Calculated properties

With r2SCAN, we obtain for Sc6RhCu5 [Cmmm] a states at the Fermi level of 0.65 per eV per atom. With r2SCAN, we obtain for Sc2RhPt [P4/mmm] a states at the Fermi level of 0.48 per eV per atom. With r2SCAN, we obtain for Y5Mg8Cu5 [Pmma] a states at the Fermi level of 0.76 per eV per atom. With r2SCAN, we obtain for Ti [R-3m] a states at the Fermi level of 1.03 per eV per atom. Calculations on Hf4BiAsP2 [P-6m2] with r2SCAN yield a states at the Fermi level of 0.21 per eV per atom. Calculations on VWNi6 [Pmm2] with r2SCAN yield a states at the Fermi level of 0.66 per eV per atom. Calculations on LaMg4 [Immm] with r2SCAN yield a states at the Fermi level of 0.62 per eV per atom. Calculations on SrTl2 [P63/mmc] with r2SCAN yield a states at the Fermi level of 0.18 per eV per atom. With r2SCAN, we obtain for Cd3InCr8S16 [R3m] a states at the Fermi level of 0.26 per eV per atom. Calculations on Ti2TaRu [P4/mmm] with r2SCAN yield a states at the Fermi level of 0.90 per eV per atom. Calculations on ScZr2Zn [Cm] with r2SCAN yield a states at the Fermi level of 0.79 per eV per atom. With r2SCAN, we obtain for Ca2Pt2Sb [C2/c] a states at the Fermi level of 0.39 per eV per atom. With r2SCAN, we obtain for CrFe2AlC [P4/mmm] a states at the Fermi level of 0.49 per eV per atom. With r2SCAN, we obtain for ZnGa2Al4 [R-3m] a states at the Fermi level of 0.35 per eV per atom. Calculations on Ba8RhAg2Au [P2/m] with r2SCAN yield a states at the Fermi level of 0.67 per eV per atom. Calculations on CaCo5P3 [Cmcm] with r2SCAN yield a states at the Fermi level of 0.34 per eV per atom.